Calculated properties

Task: estimate the DFT-PBE result for ordered GaP$_{0.25}$As$_{0.75}$ (I$\bar{4}$2m, No. 121) (at the lattice parameters of In$_4$PAs$_3$).
Answer: average nearest-neighbor distance 2.624 angstrom and average Ga-site bond length (4 nearest neighbors) 2.655 angstrom

Task: estimate the DFT-PBEsol result for CsCl-type InRh (Pm-3m) (on the lattice of ZrRh).
Answer: average nearest-neighbor distance 2.818 angstrom and average In-site bond length (8 nearest neighbors) 2.818 angstrom

Q: What does DFT-PBE give for CoNiF$_4$ (Cmmm, No. 65) (shear strain of +1.2% between the [001] and [010] directions)?
A: The average nearest-neighbor distance is 2.022 angstrom, the shortest Co nearest-neighbour distance is 2.026 angstrom and the longest center-to-vertex distance in the Co coordination polyhedron is 2.059 angstrom.

Task: estimate the DFT-PBEsol result for GeSi$_2$C$_2$Sn (P3m1, No. 156) (ε = +1.6% along [11$\bar{2}$0], all other strain components zero).
Answer: average nearest-neighbor distance 2.042 angstrom, shortest C nearest-neighbour distance 1.867 angstrom and longest center-to-vertex distance in the C coordination polyhedron 2.177 angstrom

Task: estimate the DFT-PBEsol result for a free-standing 2D crystal of GeGa$_2$Te$_4$.
Answer: average nearest-neighbor distance 2.759 angstrom, out-of-plane distance between the outermost atoms 10.09 angstrom, a 3.999 angstrom and average Ga-site bond length (6 nearest neighbors) 2.838 angstrom

Task: estimate the DFT-PBEsol result for CsTlNb2O7 (P4/mmm, #123) (in the CsBiNb2O7 lattice).
Answer: average nearest-neighbor distance 2.106 angstrom and average Tl-site bond length (12 nearest neighbors) 2.717 angstrom

Task: estimate the DFT-PBEsol result for Cr$_4$ZnSiC$_2$ (P$\bar{6}$m2, No. 187) ((0001) in-plane biaxial strain of +1.6%, no out-of-plane cell relaxation).
Answer: average nearest-neighbor distance 2.113 angstrom, shortest C nearest-neighbour distance 1.934 angstrom and longest center-to-vertex distance in the C coordination polyhedron 1.988 angstrom

Task: estimate the DFT-PBE result for RuIr$_3$O$_8$ (R$\bar{3}$, No. 148) ((11$\bar{2}$0) in-plane biaxial strain of +3%, no out-of-plane cell relaxation).
Answer: average nearest-neighbor distance 2.035 angstrom, shortest O nearest-neighbour distance 2.016 angstrom and longest center-to-vertex distance in the O coordination polyhedron 2.076 angstrom

Task: estimate the DFT-PBE result for NaLiBi$_2$O$_6$ (R3, No. 146) (at the lattice parameters of NaLiNb$_2$O$_6$).
Answer: average nearest-neighbor distance 2.069 angstrom and average distance from the Bi site to the atoms in its nearest-neighbour shell 2.091 angstrom

Q: What does DFT-PBEsol give for InGaAlN$_3$ (Cm, No. 8) ((001) in-plane biaxial strain of +3%, no out-of-plane cell relaxation)?
A: The average nearest-neighbor distance is 1.978 angstrom, the shortest N nearest-neighbour distance is 1.907 angstrom and the longest center-to-vertex distance in the N coordination polyhedron is 2.197 angstrom.

Q: What does DFT-PBE give for BaPbTi$_2$O$_6$ (Amm2, No. 38) (at the lattice parameters of BaPbZr$_2$O$_6$)?
A: The average nearest-neighbor distance is 2.027 angstrom and the average Ti-site bond length (6 nearest neighbors) is 2.126 angstrom.

Q: What does DFT-PBEsol give for a sheet of MoO3 (-1.2% biaxial strain in its plane)?
A: The average nearest-neighbor distance is 1.758 angstrom, the out-of-plane distance between the outermost atoms is 6.364 angstrom, the shortest Mo nearest-neighbour distance is 1.672 angstrom and the longest center-to-vertex distance in the Mo coordination polyhedron is 2.070 angstrom.